tetragonal Al$_{2}$Li (space group I4/mmm, #139) | isotropic Eliashberg theory in PBEsol | superconducting T$_{c}$ within the isotropic approximation to Eliashberg theory: 0.9 K